- ordered Ta1.5Nb1.5CB2 (space group P-3m1): PBEsol heat of formation -0.64 eV per atom
- Cs4SnPI3 (space group P-6m2), +1.5% uniaxial strain along [0001]: SevenNet-l3i5+D3(BJ) (machine-learned potential) V/N 54.4 Å³/atom
- LaYAl2O6 (space group P4/mmm): r2SCAN+rVV10 theoretical band gap 3.61 eV
- Ni, -1.5% equibiaxial strain in (111): PBEsol cell length a 3.437 Å, density ρ 9.604 g/cc, nearest-neighbor distance averaged over all atoms 2.411 Å, d_min(Ni–first shell) 2.411 Å, longest Ni bond length in the first coordination shell 2.450 Å, strain perpendicular to the (111) plane 0.893 % [lab value: unstrained Ni (fcc, Fm-3m): a = 3.52 Å (298 K), density = 8.89 g/cm³]